## Sn7Ge9 (space group P1), neutral Sn-on-Ge antisite (site 8 of 9), 32-atom cell, Sn-rich
DFT (LDA) results
remark: doubtful: it includes the strain energy of another functional's geometry
defect formation enthalpy ΔHf: -0.13 eV

## HgGa2S2Se2 (space group C2), neutral Ga vacancy (site 2 of 2), 35-atom cell, from the pure elements
DFT-PBEsol results
defect formation enthalpy ΔHf: 3.53 eV

## V₃Pd₂ (space group I4/mmm, no. 139), neutral Pd vacancy defect, V-rich limit, 25-atom supercell
TM results
remark: doubtful: it includes the strain energy of another functional's geometry
defect formation enthalpy ΔHf: 1.88 eV

## Ti₅Ge₃ (space group Fmmm, no. 69), neutral H interstitial, Ti-rich limit, 32-atom supercell
vdW-DF-C09 results
remark: doubtful: it includes the strain energy of another functional's geometry
defect formation enthalpy ΔHf: -1.25 eV

## RuZnSn₄ (space group I4/mcm, no. 140), neutral Sn-on-Zn antisite defect, supercell size: 24 atoms, reference: pure elements
PET-MAD-S 1.6 (machine-learned potential) results
defect formation enthalpy ΔHf: 1.31 eV

## CsAuSe₂S (space group C2/c, no. 15), neutral S vacancy defect, supercell size: 30 atoms, reference: pure elements
DFT-r2SCAN results
defect formation enthalpy ΔHf: 0.25 eV

## SrZn₃Ga₂ (space group P6/mmm, no. 191), neutral Ga vacancy defect, supercell size: 36 atoms, reference: pure elements
DFT-r2SCAN results
remark: doubtful
defect formation enthalpy ΔHf: 0.31 eV

## YNi2Al3 (space group P6/mmm), neutral Y vacancy (6-fold site), 36-atom cell, from the pure elements
r2SCAN+SOC results
defect formation enthalpy ΔHf: 3.66 eV

## ordered Rb₀.₈K₀.₂I (space group Immm, no. 71), neutral Rb vacancy defect (site 2 of 2), supercell size: 30 atoms, reference: pure elements
r2SCAN+rVV10 results
remark: doubtful: it includes the strain energy of another functional's geometry
defect formation enthalpy ΔHf: 4.95 eV

## Ti₂WCu (space group P4/mmm, no. 123), neutral Cu vacancy defect, supercell size: 32 atoms, reference: pure elements
BEEF-vdW results
remark: doubtful: it includes the strain energy of another functional's geometry
defect formation enthalpy ΔHf: 1.49 eV

## Ti5Ru6Sb (space group Immm), neutral Ru vacancy (next to 6 Ru, 2 Sb and 6 Ti), 24-atom cell, from the pure elements
MACE-MPA-0 (machine-learned potential) results
defect formation enthalpy ΔHf: 1.62 eV

## Ba₂CdSb₂ (space group Cmc2₁, no. 36), neutral Ba vacancy defect (7-fold site), supercell size: 30 atoms, reference: pure elements
DFT-PBEsol results
defect formation enthalpy ΔHf: 3.95 eV

## ordered Hg₀.₁₂₅Zn₀.₈₇₅S₀.₅Te₀.₅ (space group P3m1, no. 156), neutral Cu interstitial, supercell size: 48 atoms, reference: pure elements
SCAN+rVV10 results
remark: doubtful: it includes the strain energy of another functional's geometry
defect formation enthalpy ΔHf: 0.93 eV

## VIrO₅ (space group C2/c, no. 15), neutral O vacancy defect (site 2 of 3), supercell size: 28 atoms, reference: pure elements
r2SCAN+D3(BJ) results
defect formation enthalpy ΔHf: 3.48 eV

## Hf₄GaN₂ (space group P2₁/m, no. 11), neutral Hf vacancy defect (3-fold site), supercell size: 28 atoms, reference: pure elements
DFT-r2SCAN results
defect formation enthalpy ΔHf: 2.13 eV

## Hf₄Zr₃N₇ (space group C2/m, no. 12), neutral Hf vacancy defect (site 2 of 2), supercell size: 42 atoms, reference: pure elements
DFT-HSE06 results
remark: doubtful: it includes the strain energy of another functional's geometry
defect formation enthalpy ΔHf: 2.60 eV

## ordered CuGaSe₀.₅Te₁.₅ (space group C2, no. 5), neutral Se vacancy defect, supercell size: 32 atoms, reference: pure elements
MACE-MPA-0 (machine-learned potential) results
defect formation enthalpy ΔHf: 2.69 eV

## ordered GaAs₀.₁₂₅Sb₀.₈₇₅ (space group P2, no. 3), neutral Sb vacancy defect (site 1 of 3), supercell size: 32 atoms, reference: pure elements
DFT-PBEsol results
remark: doubtful
defect formation enthalpy ΔHf: 2.51 eV

## Ga₆AlP₆As (space group R3m, no. 160), neutral Ga vacancy defect (site 4 of 6), supercell size: 42 atoms, reference: pure elements
DFT-r2SCAN results
remark: doubtful
defect formation enthalpy ΔHf: 3.69 eV

## Cu₃ZnTe₄ (space group P-43m, no. 215), neutral O interstitial, supercell size: 32 atoms, reference: pure elements
DFT-PBEsol results
remark: doubtful
defect formation enthalpy ΔHf: -0.50 eV

## ordered Ga₁.₅Al₀.₅NP (space group P1, no. 1), neutral P vacancy defect (site 4 of 4), supercell size: 32 atoms, reference: pure elements
DFT-HSE06 results
remark: doubtful: it includes the strain energy of another functional's geometry
defect formation enthalpy ΔHf: 2.57 eV

## CsMnCl₃ (space group Pm-3m, no. 221), neutral H interstitial, supercell size: 30 atoms, reference: pure elements
DFT (LDA) results
remark: doubtful: it includes the strain energy of another functional's geometry
defect formation enthalpy ΔHf: 1.21 eV

## In3GaAl2P6 (space group Pm), neutral P-on-Al antisite (site 1 of 2), 24-atom cell, from the pure elements
DFT-PBEsol results
defect formation enthalpy ΔHf: 2.83 eV

## Li2CaHfF8 (space group I-4), neutral H interstitial, 24-atom cell, from the pure elements
SevenNet-0 (machine-learned potential) results
defect formation enthalpy ΔHf: 2.69 eV